First-principles data

We ran r²SCAN+rVV10 on triclinic GeTeSe (space group P1, No. 1) and found that its square root of the per-axis mean-square displacement (MSD) of Ge at 0 K is 0.045 angstrom, its square root of the per-axis mean-square displacement (MSD) of Te at 0 K is 0.045 angstrom and its square root of the per-axis mean-square displacement (MSD) of Se at 0 K is 0.051 angstrom.